Computed values

GW (G₀W₀@r2SCAN) predicts that BaAsH (P2_1/m) has a calculated bandgap of 1.55 eV.